First-principles data

Q: What does PET-MAD-S 1.6 (machine-learned potential) give for tetragonal Ag₂GePbS₄ [I4̄, #82]?
A: The cell volume per atom is 25.3 A^3/atom.

Q: What does CHGNet 0.3.0 (machine-learned potential) give for rhombohedral BiFe₂O₆Sc [R3, #146]?
A: The bulk elastic modulus is 105 GPa.